DFT results

According to RPBE//rev-vdW-DF2, the reaction Al(N(CH3)2)(CH3)2* → Al(CH3)2* + N(CH3)2* on Mo(111) (remark: only an estimate, as no saddle converged) has a forward barrier E_a,fwd, referenced to the adsorbed reactant of 0.36 eV and an E_TS relative to the gas-phase reactant of -1.65 eV.
At the RPBE//rev-vdW-DF2 level, the reaction CHCCHCHC* → CCHCHC* + CH* on Ni(111) shows a forward barrier E_a,fwd, referenced to the adsorbed reactant of 1.32 eV.
At the rev-vdW-DF2 level, the reaction H2* → 2 H* on Al/Ni-terminated NiAl(110) precovered with 7.5 Al(CH3) per nm² (surface cell area 0.94 nm²) (remark: this method missed its lab check on clean surfaces' barriers; the layer rearranges into a higher form than its reference, and a lower one may exist; a lower path, on which other bonds change too, may exist; DFT didn't follow the whole path) shows a forward barrier E_a,fwd, referenced to the adsorbed reactant of 1.40 eV, an E_a,rev (from separately adsorbed products) of 1.52 eV, an E_TS relative to the gas-phase reactant of 1.34 eV and a transition-state destabilization relative to the clean surface, both energies referenced to the gas (positive = less stable) of 1.17 eV.
At the rev-vdW-DF2 level, bond scission in CH₂CC* to give CH₂* and C2* on the N-terminated ε-TaN(101̄1) slab (remark: this method missed its lab check) shows a forward barrier E_a,fwd, referenced to the adsorbed reactant of 1.44 eV.
According to optB88-vdW//rev-vdW-DF2, the elementary step HCOOH* → COOH* + H* on O-covered Ru(0001) with 11.8 preadsorbed O atoms per nm² (surface cell area 1.02 nm²) (remark: the same calculation in rev-vdW-DF2 missed its lab check on clean surfaces' barriers) has a forward barrier E_a,fwd, referenced to the adsorbed reactant of 1.24 eV, an E_a,rev (from separately adsorbed products) of 0.76 eV, an E_TS relative to the gas-phase reactant of 0.54 eV and a transition-state destabilization relative to the clean surface, both energies referenced to the gas (positive = less stable) of 1.06 eV.
At the optB88-vdW//rev-vdW-DF2 level, CH₃CH₂CH₂C* → CH₃CH₂CHC* + H* on Co/Si-terminated CoSi(100) (remark: the same calculation in rev-vdW-DF2 missed its lab check) shows a forward barrier E_a,fwd, referenced to the adsorbed reactant of 0.81 eV.
At the rev-vdW-DF2 level, loss of one H from BHOC(CH₃)(CHC(CH₃)(O))* to form BOC(CH₃)(CHC(CH₃)(O))* and H* on copper (111) (remark: this method missed its lab check) shows a forward barrier E_a,fwd, referenced to the adsorbed reactant of 0.38 eV.
According to rev-vdW-DF2, decomposition of surface-bound CH₃NH to CH₃* and NH* on Ru/Si-terminated CsCl-type RuSi (110) (remark: this method missed its lab check) has a forward barrier E_a,fwd, referenced to the adsorbed reactant of 1.70 eV.
At the RPBE//rev-vdW-DF2 level, the reaction TiHI3* → TiI3* + H* on Al-terminated γ-TiAl(110) shows a forward barrier E_a,fwd, referenced to the adsorbed reactant of 0.25 eV.
At the r2SCAN+rVV10//rev-vdW-DF2 level, the reaction CH2NH2* → CH2NH* + H* on Hf/N-terminated HfN(100) (remark: the same calculation in rev-vdW-DF2 missed its lab check; the program warned about an electronic state; the barrier may be too low, as DFT didn't follow the whole path) shows a forward barrier E_a,fwd, referenced to the adsorbed reactant of 1.16 eV.
According to rev-vdW-DF2, the reaction Cu(dmap)2* → Cu(dmap)* + dmap* on Al-terminated θ-CuAl2(001) precovered with 15.9 Al per nm² (1.83 nm² cell, dmap: 1-dimethylamino-2-propoxide) (remark: this method missed its lab check on clean surfaces' barriers; an adsorbed state may be short-lived; the surface itself rearranges) has a forward barrier E_a,fwd, referenced to the adsorbed reactant of 0.04 eV.
At the rev-vdW-DF2 level, fluorine loss from adsorbed SiHF₃ (SiHF₃* → SiHF₂* + F*) on the Si/Ti-terminated C54-TiSi₂(131) slab with bulk axes a < b < c (remark: this method missed its lab check; the barrier may be too low, as DFT didn't follow the whole path) shows a forward barrier E_a,fwd, referenced to the adsorbed reactant of 0.06 eV and an E_TS relative to the gas-phase reactant of -1.21 eV.
At the optB88-vdW//rev-vdW-DF2 level, CH₃CCH* → CH₃CC* + H* on Al/Sc-terminated Al₃Sc(111) (remark: the same calculation in rev-vdW-DF2 missed its lab check) shows a forward barrier E_a,fwd, referenced to the adsorbed reactant of 1.41 eV and an E_TS relative to the gas-phase reactant of -0.83 eV.
According to rev-vdW-DF2, the reaction CHC(CH)CH* → CHCCH* + CH* on Si-terminated hexagonal MoSi2(10-11) (remark: this method missed its lab check; the surface itself rearranges) has a forward barrier E_a,fwd, referenced to the adsorbed reactant of 1.38 eV.
According to optB88-vdW//rev-vdW-DF2, the reaction chain-C6* → CCCCC* + C* on Ni-terminated δ-Ni2Si(100) (axes b < a < c) (chain-C6: a chain of bare carbon atoms) (remark: the same calculation in rev-vdW-DF2 missed its lab check; the barrier may be too low, as DFT didn't follow the whole path) has a forward barrier E_a,fwd, referenced to the adsorbed reactant of 1.69 eV.
At the optB88-vdW//rev-vdW-DF2 level, C₂H₄(ads) → 2 CH₂(ads) on Rh(211) (remark: the same calculation in rev-vdW-DF2 missed its lab check) shows a forward barrier E_a,fwd, referenced to the adsorbed reactant of 1.12 eV and an E_TS relative to the gas-phase reactant of -0.44 eV.